Calculated properties

r²SCAN predicts that Mo2SeS3 (space group P3m1) has an ordinary index of refraction n_o (E ⊥ c) of 3.891 and a refractive index for light polarized along the c axis of 2.462. HSE06+SOC gives conduction-band electrons in ordered Mg₀.₂₅Hg₀.₇₅Se (space group I4̄2m) a Seebeck coefficient at room temperature and a carrier concentration of 1e+18 cm⁻³ of -172 μV/K and a Seebeck coefficient at room temperature and a carrier concentration of 1e+19 cm⁻³ of -55 μV/K. r²SCAN gives ScInS2 (space group P63/mmc) an optical permittivity ε_opt of 9.70, an ε_ionic of 50.8, a refraction index of 3.11, a Δn of 0.133, a sub-bandgap reflectance of 0.264 and an electronic polarizability volume of 16.0 Å³ per formula unit. r2SCAN+U predicts that Ca₂FePdO₆ (space group C2/m) (remark: has imaginary modes) has a phonon ω_min (imaginary modes negative) of -120 cm-1. r2SCAN+SOC gives p-type carriers in K₄UO₅ (space group P1̄) (remark: The holes are so heavy that they may hop rather than move in bands, which the calculation assumes) a maximum S²σ/τ at room temperature of 3.5 ×10¹⁰ W/(m K² s), a maximum S²σ/τ at 600 K of 2.8 ×10¹⁰ W/(m K² s) and a maximum S²σ/τ at 900 K of 2.2 ×10¹⁰ W/(m K² s). r²SCAN gives brannerite-type CdV2O6 (space group C2/m) (remark: without LO-TO splitting) a highest Γ-point phonon frequency of 918 cm-1. r²SCAN predicts that Zn₃BeO₄ (space group Pmn2₁) (at T = 300 K) has a lattice thermal conductivity of 19 W/mK, an isotopically pure lattice thermal conductivity of 20 W/mK, a polycrystalline lattice thermal conductivity (100 nm grain size) of 8.8 W/mK, a lattice contribution to the thermal diffusivity of 6.5 mm²/s, a C_V/V of 2.94 MJ/(m³ K) and a heat-capacity-weighted relative anharmonic linewidth (% of phonon frequency) of 0.93. HSE predicts that thallium(III) phosphate (space group Cmcm) has an optical permittivity ε_opt of 3.40, a refraction index of 1.84, a Δn of 0.065, a sub-bandgap reflectance of 0.088 and an electronic polarizability volume of 8.36 Å³ per formula unit. r²SCAN predicts that Cs₃AuGe₄ (space group Pmmn) has an optical permittivity ε_opt of 7.79, an ε_ionic of 3.74, a refraction index of 2.79, a Δn of 1.228, a sub-bandgap reflectance of 0.223 and an electronic polarizability volume of 48.8 Å³ per formula unit. HSE06+SOC predicts that holes in Al2GeO4F2 (space group Pnma) has a Seebeck coefficient at room temperature and a carrier concentration of 1e+18 cm⁻³ of 618 μV/K, a Seebeck coefficient at room temperature and a carrier concentration of 1e+19 cm⁻³ of 420 μV/K, a Seebeck coefficient at room temperature and a carrier concentration of 1e+20 cm⁻³ of 228 μV/K and a Seebeck coefficient at room temperature and a carrier concentration of 1e+21 cm⁻³ of 78 μV/K. r²SCAN predicts that iridium(IV) sulfide (space group Pnma) has an rms vibrational amplitude of iridium along a single axis at T = 298 K of 0.051 Å and an rms vibrational amplitude of sulfur along a single axis at T = 298 K of 0.061 Å. HSE gives the aluminum 2p3/2 core state in aluminum thiophosphate (space group P4̄2c) a binding energy below the valence band edge of 72.83 eV. r2SCAN+SOC predicts that conduction-band electrons in rock-salt rubidium bromide has a Seebeck coefficient at 900 K and a carrier concentration of 1e+18 cm⁻³ of -513 μV/K, a Seebeck coefficient at 900 K and a carrier concentration of 1e+19 cm⁻³ of -317 μV/K and a Seebeck coefficient at 900 K and a carrier concentration of 1e+20 cm⁻³ of -140 μV/K. r2SCAN+rVV10 gives BaAu₂GeSeS₃ (space group P1) (remark: without LO-TO splitting) a highest Γ-point phonon frequency of 371 cm-1. PBEsol on HSE06 bands gives conduction-band electrons in ordered Mg₀.₂₅Zn₀.₇₅Se (space group P4̄3m) a high-energy cut-off of the phonon spectrum of 39 meV. r²SCAN gives sodium yttrium oxide (space group C2/c) (at T = 300 K) an a-axis lattice thermal conductivity of a single 100 nm grain of 3.8 W/mK, a κ_L ∥ b (within one 100 nm grain) of 3.7 W/mK and a c-axis lattice thermal conductivity of a single 100 nm grain of 4.5 W/mK. r2SCAN+SOC gives p-type carriers in Au₂SbS₂ (space group C2/m) (remark: The undoped crystal's own electrons and holes change the coefficient by 10 μV/K or more up to 10¹⁸ per cm³ at 600 K and up to 10¹⁹ at 900 K, and the second set's often at heavier doping and lower temperature too. Those values, of which some even have their sign reversed, hang on the gap, and on giving electrons and holes the same relaxation time. r2SCAN usually makes a gap too narrow. HSE06 gives these bands a gap of 1.18 eV) a Seebeck coefficient at 900 K and a carrier concentration of 1e+18 cm⁻³ of -246 μV/K, a Seebeck coefficient at 900 K and a carrier concentration of 1e+19 cm⁻³ of 362 μV/K, a Seebeck coefficient at 900 K and a carrier concentration of 1e+20 cm⁻³ of 347 μV/K and a Seebeck coefficient at 900 K and a carrier concentration of 1e+21 cm⁻³ of 167 μV/K. r²SCAN gives half-Heusler TiNiSb (remark: without LO-TO splitting) a highest Γ-point phonon frequency of 228 cm-1. r²SCAN gives CaTi2SnO6 (space group Amm2) a computed electronic band gap E_g in the nonpolar reference state of 0.66 eV. r2SCAN+SOC predicts that conduction-band electrons in Ba₄Hf₃S₁₀ (space group I4/mmm) (remark: The undoped crystal's own electrons and holes change the coefficient by 10 μV/K or more up to 10¹⁸ per cm³ at 900 K, and the second set's often at heavier doping and lower temperature too. Those values hang on the gap, and on giving electrons and holes the same relaxation time. r2SCAN usually makes a gap too narrow. HSE06 gives these bands a gap of 1.43 eV) has a Seebeck coefficient at 900 K and a carrier concentration of 1e+18 cm⁻³ of -502 μV/K, a Seebeck coefficient at 900 K and a carrier concentration of 1e+19 cm⁻³ of -348 μV/K and a Seebeck coefficient at 900 K and a carrier concentration of 1e+20 cm⁻³ of -160 μV/K. HSE06+SOC predicts that p-type carriers in PtGeS (space group Pca2₁) has a Seebeck coefficient at 600 K and a carrier concentration of 1e+18 cm⁻³ of 660 μV/K, a Seebeck coefficient at 600 K and a carrier concentration of 1e+19 cm⁻³ of 462 μV/K, a Seebeck coefficient at 600 K and a carrier concentration of 1e+20 cm⁻³ of 273 μV/K and a Seebeck coefficient at 600 K and a carrier concentration of 1e+21 cm⁻³ of 113 μV/K. r2SCAN+rVV10 gives hafnium tetrachloride (space group P2/c) a high-frequency edge of the phonon DOS of 399 cm-1, a frequency of the highest longitudinal optical (LO) mode at the Γ point of 399 cm-1, an average phonon wavenumber of 174 cm-1, a Debye temperature θ_D from the average phonon frequency of 333 K, a largest frequency gap in the phonon band structure of 56 cm-1 and a zero-point vibrational energy of 32.3 meV/atom. r2SCAN+SOC gives electrons in open-framework Si (Si24) (space group Cmcm) (remark: The undoped crystal's own electrons and holes change the coefficient by 10 μV/K or more up to 10¹⁹ per cm³ at 900 K, and the second set's often at heavier doping and lower temperature too. Those values hang on the gap, and on giving electrons and holes the same relaxation time. r2SCAN usually makes a gap too narrow. HSE06 gives these bands a gap of 1.03 eV) a maximum S²σ/τ at room temperature of 16 ×10¹⁰ W/(m K² s), a maximum S²σ/τ at 600 K of 40 ×10¹⁰ W/(m K² s) and a maximum S²σ/τ at 900 K of 72 ×10¹⁰ W/(m K² s). r²SCAN predicts that Mg2ZnSe2S (space group Cmc21) has a single-crystal elastic constant C44 of 20.1 GPa, a single-crystal elastic constant C55 of 19.6 GPa and a single-crystal elastic constant C66 of 20.6 GPa.